DFT results

Calculations on La4Pt4BiSb3 (P-43m) with r2SCAN (remark: doubtful: the gap is so narrow that the bands may be crossed or inverted) yield a theoretical band gap of 0.07 eV.

With PBE+D3(BJ), we obtain for a neutral titanium antisite on the tin site in TiSnS₃Se (P3m1) (under +1.6% of biaxial strain in the (0001) plane, 24-atom cell) a mean outward shift of the defect site's first shell of neighbours of -0.100 Å and a largest shift of a host atom of 0.135 Å.

Calculations on the TiFeB₂(100) surface (Pmn2₁) (9.1 Å film) with r2SCAN (remark: not the ground state) yield a density of states within about 0.2 eV of the Fermi level of 0.490 states/eV per atom, a spin polarisation near the Fermi level of 1.84 % and a largest spin moment on one atom of 1.985 μB.

With PBEsol, we obtain for the TiP-type HfAs(112̄0) surface (5.6 Å film) a surface energy of 1.69 J/m2.